Compound, Symmetry, Functional, Result
CaPtNpO6, #163, DFT-r2SCAN, electron density-of-states effective mass 7.6 m_0; 300 K effective density of conduction-band states NC 5.3e+20 per cm³; energy offset of the next same-spin conduction band 0.00 eV; exchange splitting between the conduction band minima of the two spin channels 0.09 eV; hole mass 2.7 m_0; hole density-of-states effective mass 3.1 m_0
Cs2Ga2As2O7, #44, DFT-r2SCAN, electron density-of-states effective mass 1.8 m_0; 300 K effective density of conduction-band states NC 5.8e+19 per cm³; energy difference between the first and second conduction bands 0.76 eV; hole mass 3.7 m_0; hole density-of-states effective mass 10 m_0; effective density of states in the valence band at 300 K 8.3e+20 per cm³